Computed values

Formula & Symmetry & System & Theory & Remark & Result \\
\hline
CaSn$_2$O$_6$H$_6$ & No. 148 & - & HSE06 & - & hole Fermi surface complexity factor (HSE06) 1.8; HSE06 hole effective mass along the lightest direction 0.87 m_0; largest eigenvalue of the HSE06 hole effective mass tensor 1.56 m_0; minimum same-k energy spacing between the topmost valence band and the next near the valence band maximum in HSE06 0.02 eV; assured hole Fermi surface complexity factor (HSE06) 1.8; assured m*$_{DOS}$,h (HSE06) 1.84 m_0 \\
V$_3$CsO$_8$ & No. 11 & - & r2SCAN+U & - & atomic volume 14.7 Å³ per atom \\
Mg2Fe3GeSi2N8 & P1 & - & r2SCAN & - & atomic volume 11.0 Å³ per atom \\
GaCdAsS & No. 160 & - & r2SCAN+rVV10 & - & bulk modulus B 68 GPa \\
Cr$_{12}$Ni$_8$Tl$_3$Cs$_5$O$_{48}$ & No. 146 & temperature: 300 & r2SCAN+U & without scattering by spins & largest principal value of the r2SCAN+U BTE lattice thermal conductivity tensor at room temperature 0.80 W/mK; κ$_l$,avg (300 K, isotopically pure, BTE, r²SCAN+U) 0.78 W/mK; κ$_L$ along a at room temperature (BTE, r2SCAN+U) 0.80 W/mK; lattice thermal conductivity along the b axis at room temperature (BTE, r2SCAN+U) 0.80 W/mK; c-axis lattice thermal conductivity at room temperature from the Boltzmann transport equation with r2SCAN+U 0.76 W/mK \\
Cs$_4$Te$_2$Se$_3$S & No. 6 & - & r2SCAN+rVV10 & - & max. AOFM for longitudinal acoustic waves 15999.9 10⁻¹⁵ s³/kg; highest value of the Brillouin figure n⁷p²/(ρv) 12136.1 10⁻⁹ m² s/kg; pressure coefficient of the mean refractive index 351.04 10⁻³ per GPa; max. stress optical coefficient (SOC) 858.5 per TPa \\
corundum-type In$_2$O$_3$(10-14) slab & No. 167 & - & r2SCAN & - & surface energy σ 1.51 J/m^2 \\
Fe3GaAsTe3 & P-3m1 & double counting: fixed, bands: r2scan, kelvin: 600, wavelength: 5000 & r2SCAN+DMFT at 600 K with no U on the anions and a fixed double counting, paramagnetic, from the conductivity under 0.5 eV & - & plasma energy from the DMFT conductivity integrated up to 0.5 eV 2.46 eV \\
GaInAsP(110) slab & No. 24 & - & r2SCAN & - & surface energy σ 0.71 J/m^2 \\
Zn$_2$BaSb$_2$ & No. 164 & - & r2SCAN & - & E$_f$ -0.63 eV per atom \\
BF$_{13}$SOC$_2$(1-21) slab & No. 1 & - & r2SCAN+D4 & perhaps lowered by a distortion & surface energy σ 0.07 J/m^2 \\
Cs2NiO4 & Pnma & temperature: 600, bands: hse06, carriers: holes, doping: 19 & phonons at Γ and the response to a field (r2SCAN+U) & - & static dielectric constant ε$_s$ (AMSET input) 7.8; effective polar phonon energy 20 meV \\
Pb$_2$Cs$_2$O$_3$ & No. 199 & temperature: 300 & r2SCAN & - & largest eigenvalue of κ$_{lat}$ (r2SCAN, phonon BTE, T = 300 K) 0.79 W/mK; isotropic average of the lattice thermal conductivity tensor at room temperature without isotopic disorder (phonon Boltzmann equation, r2SCAN meta-GGA) 0.80 W/mK; τ$_{4ph}$⁻¹/τ$_{tot}$⁻¹ for heat-carrying modes (r2SCAN-BTE, T = 300 K) 16.6 %; phonon mean-free-path at a normalised accumulated thermal conductivity of 0.5 at room temperature (Peierls–Boltzmann equation, r²SCAN) 20.0 nm; aa component of the lattice thermal conductivity tensor at room temperature (BTE with r2SCAN force constants) 0.79 W/mK; b-axis lattice thermal conductivity at room temperature from the Boltzmann transport equation with r2SCAN 0.79 W/mK \\
Mn$_5$HgTl$_2$Rb$_2$Te$_8$ & No. 49 & - & r2SCAN+rVV10 & - & shear modulus μ 11 GPa; Young's modulus 28 GPa \\
Mg$_4$Bi$_2$O$_9$ & No. 165 & - & r2SCAN & - & theoretical band gap 1.85 eV \\
Ni3Be4Si2 & R3m & - & PBEsol & - & E$_f$ -0.40 eV per atom \\
Cu$_2$K$_4$O$_3$ & No. 2 & - & r2SCAN+U & - & total magnetic moment per atom 0.00 Bohr magnetons per atom \\
CdCa$_4$O$_5$ & No. 87 & - & r2SCAN & - & total magnetic moment per atom 0.00 Bohr magnetons per atom \\
CuO & No. 154 & temperature: 300 & HSE06 & - & four-phonon contribution to the total scattering rate of heat-carrying phonons at room temperature (HSE06) 5 %; mean free path above which phonons carry half of the heat at room temperature (Boltzmann transport, HSE06) 34.6 nm \\
AgAlSi2As4 & I-4 & - & HSE06 & - & E$_f$ -0.18 eV per atom \\
TiOBr$_2$ & No. 44 & - & the Bethe-Salpeter equation (on r2SCAN's bands) & - & lowest singlet exciton binding energy from the Bethe–Salpeter equation 0.645 eV; singlet–triplet energy gap ΔE$_{ST}$ 38.4 meV; oscillator strength f of the lowest-energy bright exciton, maximized over light polarization 0.3 per nm³; total oscillator strength of the lowest bright exciton 0.11 per nm³; energy spacing from the lowest singlet exciton (S$_1$) to the first nondark one 295 meV; energy of the first bright exciton relative to the lowest singlet exciton 295 meV \\
Sb₂OSeS & P-1 & - & HSE06+D3 & - & atomic volume 21.6 Å³ per atom \\
In$_2$S$_3$ & No. 166 & - & r2SCAN+rVV10 & - & total magnetic moment per atom 0.00 Bohr magnetons per atom \\
Al3CrO6 & R3 & (0001) surface & r2SCAN & - & surface energy σ 1.83 J/m^2 \\
BC$_2$P & No. 33 & - & r2SCAN & - & E$_f$ -0.10 eV per atom \\
Pb$_4$SrTe$_5$ & No. 87 & - & DD-RSH-CAM with spin-orbit coupling & - & theoretical band gap 0.93 eV \\
Os$_3$Ru$_2$Re$_9$W & No. 189 & - & r2SCAN & - & shear modulus μ 198 GPa; Young's modulus 507 GPa \\
TeSeO$_4$ & No. 4 & - & r2SCAN+rVV10 & - & E$_f$ -0.93 eV per atom \\
W$_2$Sr$_2$O$_7$ & No. 15 & - & r2SCAN+U & - & bulk modulus B 156 GPa \\
MnMgF$_4$ & No. 65 & - & r2SCAN+U & - & r2SCAN+U full-QHA orientation-averaged linear expansion coefficient α$_L$(300 K) 7.8 ×10⁻⁶ K⁻¹; percentage of the positive CTE contribution offset by negative-Grüneisen modes at room temperature (r2SCAN+U) 28 %; CLTE along the lowest-expansion direction (300 K, r2SCAN+U) 0.7 ×10⁻⁶ K⁻¹; maximum directional thermal expansion coefficient at room temperature (r2SCAN+U) 14.2 ×10⁻⁶ K⁻¹ \\
AgAsTeO$_6$ & No. 163 & - & r2SCAN & - & total magnetic moment per atom 0.00 Bohr magnetons per atom \\
ThAgNSe & No. 129 & - & r2SCAN & - & shear modulus μ 42 GPa; Young's modulus 108 GPa \\